Simulation summary

PET-OMat-S (machine-learned potential) gives Rb4CuSbBr3 [P-6m2] a wavenumber of the lowest-lying optical phonon at the Brillouin zone centre (negative if imaginary) of -25.19 1/cm.

DFT (PBE) gives ordered NaSbTe0.5Se1.5 [Pm] ((001) plane strained biaxially by -1%) a computed direct band gap of 1.069 eV.

HSEsol gives clinoenstatite (MgSiO3) [P21/c] a computed electronic band gap of 6.6 eV. In the lab, MgSiO3 (enstatite, Pbca) shows a band gap of 8.8 eV (300 K, normal-incidence specular reflectance).

MACE-MPA-0 (machine-learned potential) predicts that Mo6WNb [Pmmm] (+2.4% axial strain in the [100] direction) has an energy relative to the unstrained structure of 12.10 meV atom⁻¹ and a σ_uniaxial (tensile > 0) of 9.931 GPa.

PET-MAD-S 1.6 (machine-learned potential) predicts that Zr2CN [Pnnm] has a relative energy E_rel (reference: Pm ordering) of -0.878 meV atom⁻¹.

DFT (PBE) gives Ti11MgSi8 [P4/m] ((001) plane strained biaxially by +0.8%) a V/N of 16 Å³ per atom.

PBE+D3(BJ) predicts that SnSSe [Cm] ((001) plane strained biaxially by -0.8%) has a unit-cell parameter a of 12.90 Å, a b-axis length of 7.446 Å, a unit cell dimension c of 5.968 Å, a crystal density of 5.326 g/cm^3, a mean nearest-neighbor separation of 2.630 Å and a shortest S–neighbor distance in the first coordination shell of 2.590 Å.

DFT-LDA gives IrMo3O8 [R-3] a N(E) within ~0.4 eV of EF of 0.599 states/eV per atom, a spin polarisation in the vicinity of the Fermi level of 19.25 % and a largest local spin magnetic moment μ_spin of 0.976 μB.

PBE+D3(BJ) predicts that ordered Ga0.75Al0.25P0.5Sb0.5 [I212121] (remark: doubtful: it includes the strain energy of another functional's geometry) has a relative energy E_rel (reference: Pmm2 ordering) of -0.017 meV atom⁻¹.

DFT (PBE) gives NbZrPb2O6 [Pmm2] a N(E) within ~0.2 eV of EF of 0.285 states/eV per atom.

DFT-LDA gives diamond cubic silicon a computed direct band gap of 2.528 eV. In the lab, it shows a smallest direct gap of 3.4 eV (diamond, approximate).

DFT (PBEsol) predicts that Al3In3N5P [P3m1] (fixed Ga3Al3N5P cell) has a N(E) within ~0.4 eV of EF of 0.033 states/eV per atom.

DFT (PBEsol) gives pyrophanite (MnTiO3) [R-3] (+1% uniaxial strain along [0001]) a hole effective mass (harmonic mean over directions) of 2.224 m₀, a largest local spin magnetic moment μ_spin of 4.145 μB, an energy relative to the unstrained structure of 0.530 meV atom⁻¹ and a σ_uniaxial (tensile > 0) of 1.874 GPa. Experimentally, unstrained MnTiO3 (I, R-3) has an ordered moment of 4.55 μB (for Mn, neutron diffraction).

DFT (PBEsol) predicts that HfSiC2 [P63mc] (-3% axial strain in the [11-20] direction) has a unit-cell parameter a of 3.331 Å, a unit cell dimension c of 10.84 Å, a crystal density of 7.486 g/cm^3, a mean nearest-neighbor separation of 1.936 Å, a shortest Si–neighbor distance in the first coordination shell of 1.857 Å and a maximum distance from Si to its first-shell neighbors of 2.006 Å.

DFT (PBE) predicts that Ge3Si2C7 [Cm] ((100) plane strained biaxially by -1.2%) has a unit-cell parameter a of 18.49 Å, a b-axis length of 2.830 Å, a unit cell dimension c of 5.021 Å, a crystal density of 4.562 g/cm^3, a mean nearest-neighbor separation of 1.728 Å and a shortest Ge–neighbor distance in the first coordination shell of 1.935 Å.

DFT (PBE) predicts that AlGa4BiN6 [P3m1] (remark: doubtful) has a N(E) within ~0.4 eV of EF of 0.214 states/eV per atom.

PET-OMAD-S+D3(BJ) (machine-learned potential) predicts that an ultrathin sheet of ordered AlTe0.25Se0.5S0.25 (in-plane uniaxial ε = +2%, ⊥ shortest lattice translation) (remark: without LO-TO splitting) has an ω_max(Γ) of 452 1/cm.

DFT (PBEsol) predicts that SnNi2 [P63/mmc] has a wavenumber of the lowest-lying optical phonon at the Brillouin zone centre (negative if imaginary) of 52.67 1/cm.

HSE06@PBE predicts that strontium lanthanum gallate (SrLaGaO4) [I4mm] ((100) plane strained biaxially by -1.5%) has a computed direct band gap of 5.470 eV.

DFT (PBEsol) gives Zr6CN5 [P2/m] (+3.6% uniaxial strain along [100], other dimensions held) a N(E) within ~0.4 eV of EF of 0.309 states/eV per atom, an energy relative to the unstrained structure of 21.12 meV atom⁻¹ and a σ_uniaxial (tensile > 0) of 15.42 GPa.

DFT (PBEsol) predicts that double perovskite InAgCs2F6 [Fm-3m] has a static dielectric constant ε0 of 9.

r2SCAN meta-GGA predicts that NiCoAs2 [P-3m1] (uniaxial ε_[11-20] = -2.4%, ε⊥ = 0) has a N(E) within ~0.2 eV of EF of 0.623 states/eV per atom and a mean Fermi speed of 4.546 10⁵ m/s.

PET-OMat-S+D3(BJ) (machine-learned potential) gives Sn2MgO3 [P21/m] a V/N of 17 Å³ per atom.

DFT (PBE) predicts that MoZrN2 [P-3m1] ((0001) plane strained biaxially by +1%) has a V/N of 11 Å³ per atom.